Simulation summary

According to r2SCAN+rVV10, the reaction Hf(OCH3)* + 3 F* → Hf vacancy + HfF3(OCH3)(g) at a top Hf atom (originally bonded to 6 F; already out on the surface, 6.3 Å from its lattice site) on fluorinated monoclinic HfO2(-111), with 18.3 F per nm² (in a rebuilt form of the surface, 1.31 nm² cell) (remark: not checked against measurements; includes a rearrangement of the surface; the surface has many rebuilt forms, and lower ones may exist; the surface is metastable, as it has a lower form) has an etch product desorption energy of 2.95 eV.